Simulation summary

With ωB97M-V//ωB97X-D3(BJ), we obtain for the gas-phase dissociative ionization e⁻ + Mo(NMe2)2 → Mo(NMe2) + NMe2⁺ + 2 e⁻ (remark: not checked against measurements; a ground state's spin is unsure; the ion is taken intact, though it has a lower isomer) a thermochemical threshold energy at 0 K of 11.94 eV.
With ωB97M-V//ωB97X-D3(BJ), we obtain for the gas-phase reaction e + ZrH₃Cl → ZrH₂Cl + H⁺ + 2e (remark: not checked against measurements; a structure keeps a stray imaginary mode) a thermochemical threshold energy at 0 K of 16.49 eV.
With CCSD(T)//ωB97X-D3(BJ), we obtain for the gas-phase reaction e + TiHCl₃ → TiHCl₂ + Cl⁺ + 2e (remark: not checked against measurements; some of this molecule's thresholds have a large triples correction) a thermochemical threshold energy at 0 K of 17.21 eV.
Calculations on the gas-phase dissociative ionization e⁻ + TeH(tBu) → TeH + tBu⁺ + 2 e⁻ with r2SCAN-D4//ωB97X-D3(BJ) (remark: not checked against measurements) yield a thermochemical threshold energy at 0 K of 8.52 eV.
With B2GP-PLYP-D3(BJ)//ωB97X-D3(BJ), we obtain for electron-impact cracking of RuI₄ gas to RuI₃⁺ + I + 2e⁻ (remark: not checked against measurements; includes a large, rough spin-orbit shift; a ground state's spin is unsure) a thermochemical threshold energy at 0 K of 10.50 eV.
Calculations on the dipolar dissociation (DD) channel e⁻ + V(SH)₃ → [SH]⁻ + [V(SH)₂]⁺ + e⁻ (gas phase) with ωB97M-V//ωB97X-D3(BJ) (remark: not checked against measurements) yield a thermochemical threshold energy at 0 K of 8.57 eV.
Calculations on the gas-phase dissociative electron attachment e⁻ + SnH2(iPr) → SnH(iPr) + H⁻ with CCSD(T)//ωB97X-D3(BJ) (remark: not checked against measurements) yield a thermochemical threshold energy at 0 K of 1.29 eV.
Calculations on the MoSF₃⁻ + F dissociation channel of electron attachment to an isolated MoSF₄ molecule with PBE0-D3(BJ)//ωB97X-D3(BJ) (remark: not checked against measurements) yield a thermochemical threshold energy at 0 K of 1.72 eV.
With ωB97M-V//ωB97X-D3(BJ), we obtain for electron-impact cracking of SiHFI gas to SiFI⁺ + H + 2e⁻ (remark: not checked against measurements) a thermochemical threshold energy at 0 K of 11.27 eV.
Calculations on the polar dissociation of an isolated S₂Cl₂ molecule to SSCl⁺ and Cl⁻ by electron impact (parent molecule: disulfur dichloride) with r2SCAN-D4//ωB97X-D3(BJ) (remark: not checked against measurements) yield a thermochemical threshold energy at 0 K of 7.71 eV.
Calculations on the electron-induced ion-pair dissociation of gaseous SnH₂(NH₃) into NH₃⁺ and SnH₂⁻ with PBE0-D3(BJ)//ωB97X-D3(BJ) (remark: not checked against measurements) yield a thermochemical threshold energy at 0 K of 9.63 eV.
With ωB97M-V//ωB97X-D3(BJ), we obtain for the gas-phase dissociative electron attachment e⁻ + SnMe3(OSiH3) → SnMe2(OSiH3) + CH3⁻ (remark: not checked against measurements) a thermochemical threshold energy at 0 K of 2.91 eV.
With ωB97M-V//ωB97X-D3(BJ), we obtain for the gas-phase dissociative ionization e⁻ + Al(C5Me5)Me → Al(C5Me5)⁺ + CH3 + 2 e⁻ (remark: not checked against measurements) a thermochemical threshold energy at 0 K of 8.14 eV.
Calculations on gas-phase negative ion formation via e⁻ + ScOF → ScO + F⁻ with ωB97M-V//ωB97X-D3(BJ) (remark: not checked against measurements) yield a thermochemical threshold energy at 0 K of 2.76 eV.
With r2SCAN-D4//ωB97X-D3(BJ), we obtain for the polar dissociation of an isolated CHF₂CN molecule to CF₂CN⁺ and H⁻ by electron impact (parent molecule: difluoroacetonitrile) (remark: not checked against measurements) a thermochemical threshold energy at 0 K of 12.66 eV.
With B2GP-PLYP-D3(BJ)//ωB97X-D3(BJ), we obtain for the gas-phase reaction e + VOF₂ → VOF + F⁺ + 2e (remark: not checked against measurements) a thermochemical threshold energy at 0 K of 23.10 eV.
Calculations on gas-phase negative ion formation via e⁻ + IrOF₄ → IrOF₃ + F⁻ with r2SCAN-D4//ωB97X-D3(BJ) (remark: not checked against measurements) yield a thermochemical threshold energy at 0 K of -0.38 eV.
Calculations on the gas-phase dissociative electron attachment e⁻ + SnMe2(OMe)2 → SnMe2(OMe) + OCH3⁻ with ωB97M-V//ωB97X-D3(BJ) (remark: not checked against measurements) yield a thermochemical threshold energy at 0 K of 1.96 eV.
With CCSD(T)//ωB97X-D3(BJ), we obtain for the gas-phase ion-pair formation e⁻ + GaMe2(NMe2) → GaMe2⁺ + NMe2⁻ + e⁻ (remark: not checked against measurements) a thermochemical threshold energy at 0 K of 9.01 eV.
With B2GP-PLYP-D3(BJ)//ωB97X-D3(BJ), we obtain for the gas-phase dissociative ionization e⁻ + Se(iPr)Cl → SeCl⁺ + iPr + 2 e⁻ (remark: not checked against measurements) a thermochemical threshold energy at 0 K of 11.80 eV.
With ωB97M-V//ωB97X-D3(BJ), we obtain for the gas-phase dissociative electron attachment e⁻ + BH2(OSiMe3) → BH(OSiMe3)⁻ (rearranged) + H (remark: not checked against measurements) a thermochemical threshold energy at 0 K of 3.06 eV.
With ωB97M-V//ωB97X-D3(BJ), we obtain for electron-impact ion-pair formation of B⁺ and I⁻ from gas-phase BI (remark: not checked against measurements) a thermochemical threshold energy at 0 K of 8.68 eV.
With r2SCAN-D4//ωB97X-D3(BJ), we obtain for the gas-phase dissociative ionization e⁻ + HfF3(NMe2) → HfF2(NMe2) + F⁺ + 2 e⁻ (remark: not checked against measurements) a thermochemical threshold energy at 0 K of 24.35 eV.
Calculations on the InHCl⁻ + F dissociation channel of electron attachment to an isolated InHFCl molecule with B2GP-PLYP-D3(BJ)//ωB97X-D3(BJ) (remark: not checked against measurements) yield a thermochemical threshold energy at 0 K of 2.56 eV.